First-principles data

## Sc8P2As2BiSb3 (C2/m, No. 12)
PBEsol results
energy of mixing ΔE_mix (reference states: Sc4PAsBi2 and Sc4PAsSb2, both in space group Imma): -5.301 meV per atom